Calculated properties

Crystal; Case; Functional; Remark; Result
a bilayer of H-MoSTe (Te-Mo-S from the bottom) on MoSe2 in AbA CaC stacking; sites lettered from the bottom, anions in capitals, strained to a common lattice; optB86b-vdW; "not checked against measurements; sensitive to the choice of valence shells"; "energy measured from that of the AbA BcB registry -7.94 meV per unit cell; interlayer distance between facing atomic planes 3.342 Å"
a bilayer of WSSe (Se-W-S from the bottom) on WSSe (S-W-Se from the bottom) in AbA AbA stacking; at +2% biaxial strain, sites lettered from the bottom, anions in capitals; DFT-LDA; not checked against measurements; "energy measured from that of the AbA BcB registry 66.57 meV per unit cell; interlayer distance between facing atomic planes 3.823 Å"
bilayer of H-WSTe (Te-W-S from the bottom) on H-WSTe (S-W-Te from the bottom) in AbA AbA stacking; stacking order: bottom → top, anions: uppercase; optB86b-vdW; "not checked against measurements; sensitive to the choice of valence shells"; "energy measured from that of the AbA BcB registry 66.45 meV per unit cell; interlayer distance between facing atomic planes 4.172 Å"
bilayer of MoSSe (Se-Mo-S from the bottom) on MoSSe (S-Mo-Se from the bottom) with its upper layer shifted 5/12 of the cell's long diagonal from AbA AbA stacking; at -4% biaxial strain, sites lettered from the bottom, anions in capitals, AbA BcB is at 1/3; r²SCAN+rVV10; not checked against measurements; "energy measured from that of the AbA BcB registry 6.09 meV per unit cell; interlayer distance between facing atomic planes 3.425 Å; out-of-plane potential difference (top minus bottom, in vacuum) -14.1 mV"